Calculated properties

1. tetragonal TaWRu6 intermetallic (P4/mmm): OFR2 density of states N(E) averaged over approximately E_F ± 0.4 eV 1.026 states/eV per atom
2. Y2HfN3 (I4/mmm), (110) surface, 9.5 Å film: HSE06 hybrid DFT density of states N(E) averaged over approximately E_F ± 0.2 eV 0.172 states/eV per atom
3. orthorhombic K3F2Br (Immm), Te substitutional on Br (Te_Br), 1 out of 5: HSE06 hybrid DFT theoretical widest DOS gap near the Fermi level E_F 3.041 eV, theoretical occupied-unoccupied gap 1.330 eV, total magnetic moment per cell 1 μ_B
4. tetragonal lanthanum rhodium cobalt arsenide LaRhCoAs2 (P4/nmm), Ga substitutional on As (Ga_As) (5-fold site), doped with 25% gallium: HISS density of states N(E) averaged over approximately E_F ± 0.4 eV 0.289 states/eV per atom
5. monoclinic indium gallium aluminum sulfide In2GaAlS6 (C2/c): r²SCAN+rVV10 mean atomic volume 22.4 A^3/atom
6. monoclinic copper zirconium sulfide Cu2ZrS3 (C2/m): SevenNet-l3i5 (machine-learned potential) (remark: without LO-TO splitting) highest phonon wavenumber at q = 0 (without LO–TO splitting) 349 cm⁻¹
7. La4Ni3Pb4 (R3), Sr substituting for La (7-fold site), 1 in 12: HSE06 hybrid DFT density of states N(E) averaged over approximately E_F ± 0.4 eV 0.500 states/eV per atom
8. YPd2Si (Pnma), (100) surface, 7.3 Å film: GGA-PBEsol density of states N(E) averaged over approximately E_F ± 0.2 eV 0.812 states/eV per atom
9. Sr2Rh4Sn3Bi (P-4m2), neutral Sn vacancy (5-fold site), 30-atom cell, from the pure elements: r²SCAN+SOC (remark: doubtful: it includes the strain energy of another functional's geometry) defect formation enthalpy ΔH_f 3.35 eV
10. B2 PdCu (Pm-3m), Ir substitutional on Pd (Ir_Pd), 1 out of 16: r²SCAN+D3(BJ) (remark: doubtful: the average over energy may be far from the value at the Fermi level itself, and can even change the other way) density of states N(E) averaged over approximately E_F ± 0.4 eV 0.992 states/eV per atom
11. monoclinic Pb2Sn4S3Se3(110) (P2/m), 10.8 Å thick film: GGA-PBEsol surface energy σ 0.39 J m⁻²
12. monoclinic In2Ga4BP7 (Cm), neutral vacant P site (Va_P) (site 5 of 7), 28-site supercell, all Δμ = 0 relative to the elemental phases: GGA-PBEsol (remark: doubtful: it relaxed to a cell whose proportions differ from the given one's by over 8%) defect formation enthalpy ΔH_f 1.73 eV
13. orthorhombic TaRu intermetallic (Cmmm), (010) face, 10.1 Å thick film: HSEsol workfunction 3.92 eV
14. tetragonal silver cadmium gallium sulfide AgCd2GaS4(100) (I-42m), 5.7 Å thick film: r2SCAN meta-GGA E_vac − E_VBM 6.35 eV
15. monoclinic CrSeI (P2_1/m), sheet, 1L nanosheet: TM net magnetic moment μ 1.00 μB per atom
16. monoclinic Ga3Al4PAs6 (Cm), Cd substitutional on Ga (Cd_Ga) (next to 2 As and 2 P), 1 out of 6: HSE06 hybrid DFT (remark: doubtful: it includes the strain energy of another functional's geometry) energy of substitution 1.60 eV